Computed values

1. CsH4MnO2F4 (C2/c), neutral H vacancy (site 2 of 2), 24-atom cell: PBEsol+DMFT largest local d moment surviving at long times in the paramagnet 3.903 μB, max. instantaneous d moment 3.958 μB
2. Pd2Co3 (P3m1): PBEsol+DMFT largest local d moment surviving at long times in the paramagnet 1.684 μB, max. instantaneous d moment 1.917 μB
3. Al2Cr (Cmcm), gallium substitutional on aluminum (next to 8 Al and 6 Cr), 1 in every 32 substituted: PBEsol+DMFT largest local d moment surviving at long times in the paramagnet 1.855 μB, max. instantaneous d moment 2.625 μB
4. hcp cobalt (0001) (P6_3/mmc), thickness t = 13.9 Å: PBEsol+DMFT largest local d moment surviving at long times in the paramagnet 0.929 μB, max. instantaneous d moment 1.667 μB, ratio of the quasiparticle effective mass to the band mass 2.221